Simulation summary

- amorphous InGaZnO4 (cooled at 3 K/ps), O atom (bonded to 1 In and 2 Ga; 2.56 Å from the defect) at interstitial H (charge -1; as H on metal; nearest metals In at 1.8 Å, Ga at 1.9 Å, Ga at 2.5 Å, Ga at 2.8 Å and In at 3.8 Å): HSE06 on r2SCAN geometries (remark: such values missed their lab check; a learned potential made the glass; usually not the lowest form at this charge; includes a lasting rearrangement of the glass) quadrupole coupling C_Q of ¹⁷O 6.34 MHz